Crystal  Space group  Theory  Total magnetic moment per atom [Bohr magnetons per atom]
Gd<sub>2</sub>AgGa<sub>2</sub>Al<sub>5</sub>  P4mm, #99  PBE+U  0.00